Simulation summary

* Si(100)(2×1) with OH–Si–Si–H dimers all oriented the same way in the row, after Cl replaces 3.4 OH/nm², recoil ejection of SiCl from the surface, COM kick to SiCl along the outward normal, 3 Si-Si bonds to slab, group's Si at depth 1.95 Å from topmost atom, A_cell = 1.18 nm², T = 0 K: PBEsol on r2SCAN geometries (remark: the same calculation in r2SCAN missed its lab check on differences between elements' cohesive energies) frozen-atom removal energy (to take neutral SiCl far away with every atom frozen) 6.25 eV